Within r²SCAN+rVV10, TaN(10-10) [P-6m2]/tetragonal BaNb₄O₆(100), lattice match 2 is found to have a work of separation per unit area of 3.15 J/m2, a minimum interfacial distance of 2.24 Å and a work function difference (TaN minus BaNb₄O₆) of 2.12 eV. Within r²SCAN+rVV10 with HSE06 band edges, Cmcm CrB(010) on Fm-3m BaF2(111) (remark: this method failed a lab check: a barrier's change between two metals on one substrate) is found to have an electron injection barrier of 2.13 eV and a hole injection barrier of 6.70 eV. the zinc-blende AsGa(331) surface was studied in r²SCAN+rVV10 (remark: may be polar), where its surface energy γ equals 1.13 J/m2. As measured, AsGa (F-43m) has a surface energy of 0.76 J/m² (single crystal, (110) face, double cantilever beam). PtS2 on ZrNCl was studied in r²SCAN+rVV10 with HSE06 band edges (remark: this method failed a lab check: barrier for holes), where its valence-band edge of ZrNCl above that of PtS₂ equals -0.510 eV. Within r²SCAN+rVV10 with HSE06 band edges, the cubic BaS(100)/tetragonal ZnF₂(110) heterointerface is found to have a valence-band edge of BaS above that of ZnF₂ of 4.43 eV and a conduction-band edge of BaS above that of ZnF₂ of 1.34 eV. Within r²SCAN+rVV10 with HSE06 band edges, the trigonal BaMg₂As₂(0001)/tetragonal Pr₂O₂Te(101) heterointerface, lattice match 2 (remark: 4f levels left out) is found to have a valence-band edge of BaMg₂As₂ above that of Pr₂O₂Te of 0.545 eV and a conduction-band edge of BaMg₂As₂ above that of Pr₂O₂Te of -0.128 eV. Within r²SCAN+rVV10 with HSE06 band edges, the C15 MgCu₂(110)/orthorhombic MgB₇(010) interface (remark: this method failed a lab check: a barrier's change between two metals on one substrate) is found to have an electron injection barrier of 1.06 eV and a hole injection barrier of 1.10 eV. cubic AlAs(110)/tetragonal Rb₂HgO₂(001), lattice match 2 was studied in r²SCAN+rVV10, where its work of separation per unit area equals 0.181 J/m2, its minimum interfacial distance equals 3.66 Å and its interface dipole potential step ΔV equals 1.25 eV. Within DFT (r2SCAN), a Gd₃Si₅/CdTe(001) Schottky contact is found to have a γ_int of -0.0249 J/m2. Within r²SCAN with HSE06 band edges, La3Ni on amorphous ZrO2 (remark: a learned potential made the glass; doubtful) is found to have a hole injection barrier of 4.34 eV. CrB-type NiB(010)/cubic SrSe(100) was studied in r²SCAN+rVV10, where its minimum interfacial distance equals 2.64 Å and its interface dipole potential step ΔV equals 1.74 eV. Within DFT (r2SCAN), In₃Lu₃Pd₂ [P-62m] is found to have a magnetic moment per atom of 0.00 μB per atom. Within r²SCAN+rVV10, cubic TiN(100)/cubic PrN(100) is found to have a minimum interfacial distance of 1.86 Å and an interface dipole potential step ΔV of 0.0829 eV. the bcc V(100)/orthorhombic BaTiO₃(100) interface was studied in r²SCAN+rVV10 with HSE06 band edges (remark: this method failed a lab check: a barrier's change between two metals on one substrate), where its electron injection barrier equals 0.696 eV and its hole injection barrier equals 2.82 eV. Within DFT (r2SCAN), an α-FeSi₂/InGaAs₂(001) Schottky contact is found to have a γ_int of 2.07 J/m2. Within DFT (r2SCAN), a La/ZnS(001) Schottky contact is found to have a γ_int of -4.99 J/m2.